Computed values

r2SCAN run on IrLiRb2H6 (P-3m1, trigonal), 193Ir Mössbauer spectrum finished: QS(Ir) = 0.03 mm/s, zz component of the Ir electric-field-gradient tensor in its principal axis system = 0.168 ×10²¹ V/m², ηQ(Ir) = 0.00